Computed values

- NiIr (space group I41/amd), (101) surface, ending in Ni over Ir: r2SCAN surface energy 2.67 J/m2
- PtTe (space group R$\bar{3}$m, no. 166), isolated Mn solute atom: r²SCAN+rVV10 (remark: it replaces Pt; with a chemical potential of -0.08 eV for the replaced atom) heat of solution from its element 0.17 eV
- rock-salt SrSe (space group Fm-3m), Nd on Sr's site: r²SCAN+rVV10 with HSE06 band edges (remark: further charges may be stable; 4f levels left out) transition level above valence band (+1/0) 3.02 eV, transition level below conduction band (+1/0) 0.05 eV
- (001) copper(II) hexafluorotitanate surface (space group P$\bar{1}$, no. 2), terminated by a half-occupied layer of Cu over 3 F: r2SCAN surface energy 0.36 J/m2
- Ru$_3$YbB$_2$ (space group P6/mmm, no. 191): r2SCAN theoretical band gap 0.00 eV
- Zn$_{23}$Y$_6$P (space group Fm$\bar{3}$m, no. 225): r2SCAN energy of formation -0.46 eV/atom
- (111) half-Heusler BiRhZr surface, terminated by Bi over Rh, from the bulk band edges: r2SCAN ionization energy 4.67 eV
- ZrPtBa$_2$O$_6$ (space group Fm$\bar{3}$m, no. 225), Pt-on-Zr antisite defect: r²SCAN with HSE06 band edges (remark: further charges may be stable) unpaired electrons (charge +1) 1, unpaired electrons (charge 0) 0.00, unpaired electrons (charge -1) 1, unpaired electrons (charge -2) 2, unpaired electrons (charge -3) 1
- GaAl3Sb4 (space group P-43m), Sb vacancy, in the growth that favours it most: r²SCAN+rVV10 with HSE06 band edges formation energy with Fermi level at valence band top (charge -3) 6.33 eV
- perovskite lanthanum rhodate, Cl on the O site, site 8d at 0.2 0.55 0.7: r²SCAN with HSE06 band edges (remark: further charges may be stable) transition level above valence band (+1/0) 1.64 eV, transition level below conduction band (+1/0) 0.49 eV
- CdP2 (space group I4122), Ge on P's site, in the growth that favours it most: r²SCAN with HSE06 band edges (remark: further charges may be stable) formation energy with Fermi level at valence band top (charge +1) 1.28 eV, formation energy with Fermi level at valence band top (charge 0) 1.60 eV, formation energy with Fermi level at valence band top (charge -1) 1.75 eV
- CaRhIn4 (space group Pmma), (100) surface, ending in In over CaRhIn: r2SCAN work function 3.98 eV
- (001) GaNb$_5$ surface (space group Cmmm, no. 65), terminated by 3 Nb over Nb$_2$Ga: r2SCAN work function 4.14 eV
- strontium orthoborate (space group R$\bar{3}$c, no. 167): r2SCAN theoretical least direct gap 5.21 eV
- (11$\bar{3}$) CrAlY$_2$O$_6$ surface (space group P2$_1$/c, no. 14), terminated by O over 3 O: r²SCAN+U outer atoms move out from slab middle (O) -0.23 Å
- (102) ZnSrAsF surface (space group P4/nmm, no. 129), terminated by ZnF over As: r2SCAN filled surface states above valence top 0.19 eV, tensile surface stress averaged over directions 0.9 N/m